Simulation summary

## surface reaction CH4_ads → CH3_ads + H_ads on RuAl(110), Al/Ru termination
rev-vdW-DF2 results
r(C···H) of the scissile bond in the transition structure: 1.55 Å
abs(ν_imag) at the TS, rigid slab: 971 cm-1
net atomic Bader charges summed over the adsorbate in the transition state: -0.18 e
zero-point energy correction to the forward activation energy: -0.12 eV